tetragonal Li$_{8}$N$_{2}$Se [No. 109], Si on the N site
functional: r2SCAN with HSE06 band edges
remark: further charges may be stable
FWHM at room temperature of the luminescence from hole capture by a centre of charge -1: 0.52 eV

triclinic Ga$_{7}$InO$_{12}$ [No. 2], Si on the Ga site, Wyckoff site 2i, x = 0.42, y = 0.41, z = 0.79
functional: r2SCAN with HSE06 band edges
(+1/0) level relative to the valence band maximum: 3.90 eV
donor ionization energy (+1/0): 0.03 eV